NaMoO2 (C2/m) by HSE06 hybrid DFT => E_g^HSE06 2.34 eV
double perovskite Sr2CrOsO6 (R-3, rhombohedral) by HSE06 hybrid DFT => E_g^HSE06 2.25 eV